Calculated properties

Task: estimate the transition-state theory on r²SCAN-D4//ωB97M-V result for the gas-phase reaction InH2(tBu) → InH + isobutane (remark: not checked against measurements).
Answer: log10 of the high-pressure rate constant in s⁻¹ (200 °C) -4.1, log10 of the high-pressure rate constant in s⁻¹ (300 °C) -1.0 and log10 of the high-pressure rate constant in s⁻¹ (400 °C) 1.2

Task: estimate the RPBE//r²SCAN+rVV10 result for the etch step (*O)2SiF(OH) + HF(g) + H2O(g) → (*O)SiF2(OH) + *OH + H2O(g) (HF breaking the Si-O back bond, with H2O as the proton's relay) on amorphous SiO2 with a surface OH concentration of 4.1 × 10¹⁴ cm⁻² (at a site where one Si atom starts bonded to F at 1.59, O at 1.59, O at 1.61, O at 1.63 Å, 1.45 nm² cell) (remark: r2SCAN+rVV10 missed its lab check on barriers; one patch of a glass that a learned potential made; one site of one small amorphous model; the reference surface relaxed to a lower form; the surface is metastable, as it has a lower form).
Answer: activation barrier (from an intermediate) 0.18 eV, transition-state energy (relative to the separated reactants) 0.05 eV and reverse barrier (from an intermediate) 0.35 eV

Q: What does transition-state theory on rev-vdW-DF2//r²SCAN+rVV10 give for H2 adsorbed on a full inhibitor layer of benzaldehyde (bound by benzaldehyde → C7H5O* + ½ H2; 2.0 per nm²) on bare Mo(110) surface (1.54 nm² cell, gas at 10 Pa) (remark: r2SCAN+rVV10 missed its lab check on layers' densities and losses)?
A: The log10 of the equilibrium fractional coverage by the intact molecule, ignoring reactions (250 °C) is -8.2.

Q: What does DFT-HSE06 give for PdCd [P4/mmm] (r2SCAN structure)?
A: The mean Fermi velocity is 14.1 ×10⁵ m/s.

Q: What does DFT-r2SCAN give for rhenium at the zirconium position (Re_Zr) in rocksalt zirconium nitride [Fm-3m] (remark: not checked against measurements)?
A: The isotropic principal value of the elastic dipole (positive if it expands the crystal) is -7.5 eV.

Q: What does DFT-HSE06 give for sodium at the gallium position (Na_Ga) in wurtzite gallium nitride [P63mc] (net spin 3 μB at charge +1 and 2 μB at charge 0) (remark: the spin is unsure)?
A: The transition level above valence band (+1/0) is 0.45 eV and the transition level below conduction band (+1/0) is 2.77 eV.

Task: estimate the a collision-limit estimate on ωB97M(2)//PBE0-D3(BJ) with Lindemann falloff result for the gas-phase reaction AlH2(CH3O) → AlH2 + CH3O (remark: not checked against measurements).
Answer: log10 of an upper bound on the rate constant in s⁻¹ (300 °C, in 100 Pa of N2) -26.3

Task: estimate the LC-ωPBE-D3(BJ)/SMD//B3LYP-D4 result for the aqueous oxidation of the Si-Si bond of SiF2-Si on an edge of a ten-atom cage cut from silicon and capped with H, as on a (100) face (a cluster model of silicon) by peracetic acid (3 further explicit waters, etchant at 1 mol/L, multistep oxidation) (remark: this method missed its lab check).
Answer: Gibbs energy of the reactant complex relative to the separated reactants (25 °C) 20.1 kJ/mol, Gibbs energy of the first transition state relative to the separated reactants (Si-O forms and H transfer, 25 °C) 36.6 kJ/mol, Gibbs energy of the intermediate relative to the separated reactants (adduct, 25 °C) 33.1 kJ/mol, Gibbs energy of the second transition state relative to the separated reactants (Si-O forms, Si-Si breaks, O-O breaks and H transfer, 25 °C) 68.0 kJ/mol and Gibbs energy of the product complex relative to the separated reactants (25 °C) -496.8 kJ/mol

Q: What does PBE0-D3(BJ) give for gaseous [BCl2(OEt)]2?
A: The dipole moment is 0.01 D, the HOMO energy is -8.47 eV, the calculated HOMO-LUMO gap is 8.21 eV, the zero-point energy is 417.2 kJ/mol, the standard entropy at 298 K is 504 J/(mol K) and the harmonic wavenumber of the strongest infrared band is 897 cm-1.

Task: estimate the DFT-r2SCAN result for an O atom (bonded to 1 Ga and 3 Zn; 3.51 Å from the defect) at an O vacancy holding one H (charge +1; as H on metal; the missing O was bonded to 1 In, 1 Ga and 1 Zn; nearest metals Zn at 1.7 Å, In at 2.1 Å, Ga at 2.5 Å, Ga at 3.0 Å and Zn at 3.6 Å) in amorphous indium gallium zinc oxide with an atomic ratio of In:Ga:Zn = 2:1:1 (remark: not checked against measurements; a learned potential made the glass; includes a lasting rearrangement of the glass; without the cell's charged background, about 0.2 eV higher per unit of positive charge; with the core hole its sign may differ).
Answer: initial-state O 1s binding-energy shift (relative to its element's mean in the defect-free film) 0.76 eV and initial-state O 1s binding-energy shift (relative to the same atom without the defect) 0.27 eV

Task: estimate the r²SCAN with half a core hole result for an O atom (neighbours Ga at 1.84 Å (which has 3 O), Zn at 1.95 Å (4 O), In at 2.16 Å (6 O); 3.06 Å from the defect) at an O vacancy (charge 0; the missing O was bonded to 1 In, 2 Ga and 1 Zn; nearest metals Ga at 1.7 Å, Zn at 1.8 Å, In at 2.4 Å, Ga at 2.5 Å and Ga at 3.4 Å) in underdense amorphous InGaZnO4 of density 5.53 g/cm³ (1 eV broadening, energy scale calibrated to ZnO's measured peak) (remark: not checked against measurements; a learned potential made the glass).
Answer: peak cross-section of the O K-edge absorption (1st of 3 peaks) 0.70 Mb, peak cross-section of the O K-edge absorption (2nd of 3 peaks) 0.88 Mb and peak cross-section of the O K-edge absorption (3rd of 3 peaks) 0.74 Mb

Q: What does ωB97M-V//ωB97X-D3(BJ) give for the gas-phase ligand exchange MoI4 + SiH2Cl2 → MoClI3 + SiH2ClI (remark: not checked against measurements)?
A: The reaction enthalpy at 298 K is 22.3 kJ/mol, the Gibbs energy of reaction at 100 °C and 1 bar is 13.2 kJ/mol, the Gibbs energy of reaction at 200 °C and 1 bar is 10.5 kJ/mol, the Gibbs energy of reaction at 300 °C and 1 bar is 7.8 kJ/mol and the Gibbs energy of reaction at 400 °C and 1 bar is 5.1 kJ/mol.